With RPBE on r²SCAN geometries, we obtain for the recoil ejection of F from the surface of Cl-passivated Si(100)-2×1 (one Cl on every dimer atom) after Cl-to-F exchange at an areal density of 5.1 nm⁻² (1.18 nm² slab at 0 K, F launched along the outward normal from 0.42 Å below the top atom, 1 bond to substrate Si) (remark: the same calculation in r2SCAN missed its lab check on differences between elements' cohesive energies) an unrelaxed removal energy of neutral F (all atoms fixed) of 5.50 eV.

With DFT (r2SCAN), we obtain for the recoil ejection of SiF from the surface of β-Si3N4(0001) with 6.0 F and 6.0 NH per nm² (kick 25° from the outward normal at a random open azimuth to the group SiF as a whole, which has 3 Si-N bonds to the surface and whose Si lies 1.28 Å below the highest atom, 1.50 nm² cell at 0 K) (remark: not checked against measurements) an unrelaxed removal energy of neutral SiF (all atoms fixed) of 13.22 eV.

With HSE06 on r²SCAN geometries, we obtain for the recoil ejection of Ge from the surface of clean Si0.5Ge0.5(100)-p(2×2) surface with buckled dimers (kick along the outward normal to the Ge atom, which has 1 Ge-Ge and 2 Ge-Si bonds to the surface and lies 0.01 Å below the highest atom, 1.22 nm² cell at 0 K) (remark: not checked against measurements) an unrelaxed removal energy of neutral Ge (all atoms fixed) of 5.74 eV.

With r²SCAN+rVV10 on r²SCAN geometries, we obtain for the recoil ejection of OH from the surface of aminated monoclinic HfO2(001), with 3.8 bridging NH2 and 3.8 bridging OH per nm² (COM kick to OH along the outward normal, 2 O-Hf bonds to slab, group's O at depth 1.69 Å from topmost atom, A_cell = 1.06 nm², T = 0 K) (remark: not checked against measurements) an unrelaxed removal energy of neutral OH (all atoms fixed) of 6.82 eV.

With PBEsol on r²SCAN geometries, we obtain for the recoil ejection of W from the surface of H/W(110) at a coverage of 14.2 atoms/nm² (kick along the outward normal to the W atom, which has 10 W-W and 3 W-H bonds to the surface and lies 1.10 Å below the highest atom, 0.85 nm² cell at 0 K) (remark: the same calculation in r2SCAN missed its lab check on differences between elements' cohesive energies; the free atom's calculated spin isn't the real one's) an unrelaxed removal energy of neutral W (all atoms fixed) of 11.41 eV.

With PBEsol on r²SCAN geometries, we obtain for the recoil ejection of O from the surface of bare TiN(100) + 2.8 O/nm² (topmost O, bonded to 1 surface Ti atom, initial velocity along the outward normal, 0.71 nm² supercell, T = 0 K) (remark: not checked against measurements) an unrelaxed removal energy of neutral O (all atoms fixed) of 7.71 eV.

With RPBE on r²SCAN geometries, we obtain for the recoil ejection of H from the surface of a-SiO2 surface at a free OH coverage of 1.4 per nm² (topmost H, bonded to 1 surface O atom, initial velocity along the outward normal, 1.45 nm² supercell, T = 0 K) (remark: not checked against measurements; a learned potential made the glass) an unrelaxed removal energy of neutral H (all atoms fixed) of 5.17 eV.

Calculations on the recoil ejection of O from the surface of bare α-Al2O3(0001) (kick 25° from the outward normal at a random open azimuth to the O atom, which has 3 O-Al bonds to the surface and lies 0.14 Å below the highest atom, 1.37 nm² cell at 0 K) with DFT (r2SCAN) (remark: not checked against measurements) yield an unrelaxed removal energy of neutral O (all atoms fixed) of 9.41 eV.